transition-state theory on optB88-vdW//r²SCAN+rVV10 run on amorphous Al2O3 surface bearing 7.2 OH groups per nm², reaction SiMe3(NMe2) → SiMe3* + NMe2* (SiMe3(NMe2) = (dimethylamino)trimethylsilane), surface cell area 1.11 nm², p = 10 Pa (remark: r2SCAN+rVV10 missed its lab check on sticking probabilities; one patch of a glass that a learned potential made; the product can fall back, so it assumes a further step that takes 1 s; the slab has a lower form; with estimated vibrations) finished: log10(net TOF / s⁻¹) at 150 °C, without competing reactions = -14.9, log10(net TOF / s⁻¹) at 250 °C, without competing reactions = -15.1, log10(net TOF / s⁻¹) at 350 °C, without competing reactions = -15.2, log10(net TOF / s⁻¹) at 450 °C, without competing reactions = -15.3
transition-state theory on optB88-vdW//r²SCAN+rVV10 run on methylated amorphous SiO2 with 2.8 Si-CH3/nm² and 1.4 OH/nm² (model of SiOCH), reaction OctPO3H2 → C8H18O3P* + H* (by O-H scission, opening one of the surface's Si-O bonds; OctPO3H2 = octylphosphonic acid), surface cell area 2.90 nm², p = 10 Pa (remark: r2SCAN+rVV10 missed its lab check on sticking probabilities; one patch of a glass that a learned potential made; the product can fall back, so it assumes a further step that takes 1 s; the slab may have a lower form; with estimated vibrations) finished: log10(net TOF / s⁻¹) at 150 °C, without competing reactions = -15.1, log10(net TOF / s⁻¹) at 250 °C, without competing reactions = -13.3, log10(net TOF / s⁻¹) at 350 °C, without competing reactions = -14.1, log10(net TOF / s⁻¹) at 450 °C, without competing reactions = -14.7